Calculated properties

1. amorphous HfO2 with 6.7 OH per nm², reaction O-H* + ZrCl4 → O-ZrCl3* + HCl, 1.19 nm² cell, gas at 10 Pa: transition-state theory on r2SCAN+rVV10 (remark: this method missed its lab check on sticking probabilities; one patch of a glass that a learned potential made; with estimated vibrations) log10 of the fraction of impinging molecules that react at 250 °C 0.0
2. O vacancy near the interface of an amorphous HfO$_{2}$ layer on a MoS$_{2}$ monolayer, a-HfO$_{2}$, distance to interface 1: 3.1 Å, site coordination: 3 Hf, E$_{F}$ = E$_{VBM}$(ML MoS$_{2}$), reference: O$_{2}$ molecule: HSE06+D3(BJ) (remark: one site in one model; not checked against measurements) defect formation energy E$_{f}$ for q = +1 3.33 eV